{"formula": "(0001) face of AlN with three quarters of its outermost aluminum atoms bound to OH and the remainder to H2O", "case": "N atom (in NH4, which has no bond to the surface; bonded to 4 H; donating 3 H bonds to O) of reacted NH3 (turned into NH4 (with H from the slab, with no bond to the surface)), adsorbate coverage of 1.00 per nm²", "xc": "HSE06 ΔSCF on r2SCAN+rVV10 geometries", "remark": "its lab check passed, but had no case like this; the slab has an unscreened polarization field; the surface is metastable, as it has a lower form; the slab's own field lowers the top's lines by roughly 0.55 eV against the substrate's; other products may be lower", "binding energy Eb of the nitrogen 1s level with respect to the vacuum level of the surface without adsorbates (calibrated to one measured line) [eV]": 406.11, "N 1s relative binding energy (substrate line set to zero) [eV]": 4.22}